First-principles data

Formula; Space group; System; Functional; Enthalpy of formation [eV/atom]; measured
CsMgBeClF4; F-43m; -; hybrid DFT (HSE06); -3.1; -
W3C2; P31m; -; DFT (r2SCAN); 0.0; -
Ta3NbSn; P4/nmm; -; DFT (r2SCAN); 0.0; -
Th3Ni3Sb4; I-43d; -; DFT (r2SCAN); -1.0; -
Fe3Si; Pm-3n; -; DFT (r2SCAN); -0.2; Fe3Si (Fm-3m): formation enthalpy = -93.8 kJ/mol (298 K)
CsTh6Al7Sn2Si9; P-6m2; -; DFT (r2SCAN); -0.4; -
LiHoTe2; Fd-3m; -; r²SCAN+rVV10; -1.5; -
La2CdAs2P2; C222; -; DFT (r2SCAN); -1.1; -
BaSr3Te2Se2; R-3m; -; r²SCANh; -2.2; -
VNiPt2; Pmmn; -; DFT (r2SCAN); -0.5; -
Sr3Ru4O16; P-4; -; r²SCAN+U; -1.4; -
Ga2SbS2; P3; -; r²SCAN+D4; -0.6; -
ZnAl2SiN4; Pnma; -; DFT (r2SCAN); -1.3; -
BiZnO3; R3; -; DFT (r2SCAN); -1.2; -
NiAl; P213; no spin; DFT (r2SCAN); -0.6; NiAl (Pm-3m): formation enthalpy = -117.6 kJ/mol (298 K, solid alloy from solid Ni and Al)
skutterudite Rh2Ge3Se3; -; -; r²SCAN+rVV10; -0.6; -
Sc2W3O12; Ia-3d; -; DFT (r2SCAN); -2.7; Sc2W3O12 (Pbcn): formation enthalpy = -4657 kJ/mol
Cs2Mg2S3; C2/m; -; r²SCAN+rVV10; -1.6; -
K4Li3Tl2Ga3F18; P-3m1; -; DFT (r2SCAN); -2.9; -
AgCu4ZnO8; I-4m2; -; DFT (r2SCAN); -0.7; -
BaLaAlSnO6; F-43m; -; hybrid DFT (HSE06); -2.8; -
GaCr3Te8; R-3m; -; r²SCAN+rVV10; -0.3; -
Li2Ca2SbAs; Pmc21; -; r²SCAN+rVV10; -1.2; -
Ti12O23; C2/m; -; DFT (PBEsol); -3.1; -
PrCoGe2; Cmcm; -; DFT (r2SCAN); -0.6; -
LaFeOsSi2; I-4m2; -; DFT (r2SCAN); -0.6; -
TeSeO4; Pca21; -; r²SCAN+rVV10; -0.9; -
RbNa2Ba2H4Br2F; I4/mmm; -; DFT (r2SCAN); -1.4; -
Na8Mg9Al6SiP16; P1; -; DFT (r2SCAN); -0.8; -
V8MnAl; P4/m; -; DFT (r2SCAN); -0.1; -
La2NiSi; Pmmn; -; DFT (r2SCAN); -0.6; -
TiRh3Al2; Cmme; -; r²SCAN-L; -1.0; -